Computed values

LDA gives Al7GaP2As6 (Pm) (-1% biaxial strain in the (100) plane) an electron effective mass of 0.32 m_e.

GGA-PBEsol gives brownmillerite In2Sr2O5 (Ima2) (-1% uniaxial strain along [010]) an electron effective mass of 0.30 m_e.

GGA-PBEsol gives ZrGe2Si3N8 (Pm) an electron effective mass of 0.49 m_e.

rVV10 gives C4H12F4O2Se2Pb2 (P-1) (at 4.5 GPa) (remark: doubtful) an electron effective mass of 1.01 m_e.

r²SCAN+D3(BJ) gives Sn2MgO3 (C2/m) (-3% biaxial strain in the (001) plane, other dimensions held) an electron effective mass of 0.56 m_e.

rVV10 gives C12H10Cl2HgN2O4 (P-1) (-4.5% biaxial strain in the (001) plane, other dimensions held) an electron effective mass of 4.07 m_e.

LDA predicts that Ag2GeS3 (Cmc21) (+2.4% biaxial strain in the (100) plane) has an electron effective mass of 0.11 m_e.

GFN1-xTB (tight binding) predicts that Mo2W2SSe7 (P3m1) (remark: doubtful: it relaxed to a cell whose proportions differ from the given one's by over 8%) has an electron effective mass of 0.99 m_e.

GGA-PBEsol gives Rb2PbHfSe4 (P1) (remark: doubtful) an electron effective mass of 0.57 m_e.

GGA-PBEsol predicts that InY3S6 (Cmc21) (-2.25% uniaxial strain along [100]) has an electron effective mass of 0.78 m_e.

GGA-PBEsol gives NaO2Br (C2/c) (remark: doubtful) an electron effective mass of 0.74 m_e.

r²SCAN+rVV10 gives CO2 (R-3c) an electron effective mass of 0.70 m_e.

GGA-PBEsol gives Al3GaSbPAs2 (Imm2) (Imm2 order with 100% unlike pairs) an electron effective mass of 0.12 m_e.

GGA-PBEsol predicts that ZnSr3Sb2O9 (P-3m1) has an electron effective mass of 0.20 m_e.

GGA-PBEsol gives Nb4CdCaO12 (C2/m) (-1.5% uniaxial strain along [010], other dimensions held) an electron effective mass of 1.40 m_e.

GGA-PBEsol gives VBiO4 (Cmcm) an electron effective mass of 0.99 m_e.

vdW-DF-C09 predicts that Sn3AsO4F3 (R3) has an electron effective mass of 1.00 m_e.

rev-vdW-DF2 predicts that In2SrO4 (I4/mmm) has an electron effective mass of 0.22 m_e.

HSE gives LaYO2Te (I4mm) (-2.4% biaxial strain in the (001) plane, other dimensions held) an electron effective mass of 3.38 m_e.

r²SCAN+D3(BJ) gives ordered GaSe0.5S0.5 (R3m) (+2% biaxial strain in the (0001) plane, other dimensions held) an electron effective mass of 0.18 m_e.

GGA-PBEsol predicts that Cu2Mg2Ba3As4 (P-3m1) (+2% uniaxial strain along [11-20], other dimensions held) (remark: doubtful: the gap is so narrow that the bands may be inverted) has an electron effective mass of 0.59 m_e.

GGA-PBEsol gives GeTeF6 (R-3) (at 10 GPa) an electron effective mass of 0.90 m_e.

r²SCAN+D3(BJ) gives BiTe2Cl4 (P-1) (remark: doubtful) an electron effective mass of 2.58 m_e.

GGA-PBEsol gives AuLa2LiO2Se2 (P-4m2) an electron effective mass of 0.25 m_e.